| compound | symmetry | method | modulus of rigidity (G) [GPa] | modulus of elasticity [GPa] | Poisson's coefficient ν | mass per unit volume [g/cm^3] | bulk modulus (K) [GPa] | universal anisotropy |
|---|---|---|---|---|---|---|---|---|
| Sn₃Sc₉C₂ | P-3m1 | DFT (r2SCAN) | 54.0 | 135 | 0.25 | 4.68 | 89.3 | 0.38 |
| Fe₃Ca₃N₅ | P-1 | DFT (r2SCAN) | 51.0 | 132 | 0.30 | 4.07 | 109 | 0.91 |